Computed values

rev-vdW-DF2 run on subsurface interstitial H under the Si-terminated C49-TiSi2(021) surface, axes a < c < b, 1.2 H atoms/nm², most stable site 2.37 to 4.73 Å deep (remark: the real surface would probably be partly covered by its own adatoms) finished: lowest of the three H normal-mode frequencies in a rigid host = 693 cm^-1, wavenumber ν̃ of the second highest of three localised hydrogen vibrations in a static lattice = 1006 cm^-1, H vibrational frequency (highest of three modes, frozen lattice) = 1238 cm^-1